First-principles data

DFT (r2SCAN) run on TiRu in Pm3̄m, No. 221, rhenium incorporated on the titanium sublattice finished: Bader charge of Re = -0.14 e, magnetic moment of Re = 0 μB, relaxation volume = -0.9 Å³, shortest Re-Ru distance = 2.67 Å, shortest Re-Ti distance = 3.03 Å